DFT results

According to PET-OMAD-S (machine-learned potential), Nb4AlC3 (P63/mmc) (-2.25% biaxial strain in the (11-20) plane, other dimensions held) has an E(ε) − E(0) of 19.82 meV/atom and an average of the two in-plane principal stresses (tension taken as positive) of -11.73 GPa.
According to LDA, rhombohedral Cd3Pr intermetallic (R-3m, #166) (biaxial ε∥ = +1%, (0001) plane) (remark: doubtful) has a N(E) within ~0.4 eV of EF of 2.311 states/eV per atom.
At the PBEsol level, cubic hafnium oxysulfide (P213, #198) shows a computed band gap Eg of 2.7 eV.
According to LDA, ReSSe (P-1) (-1% biaxial strain in the (001) plane) has a direction-averaged hole mass mh (harmonic mean) of 0.902 m₀.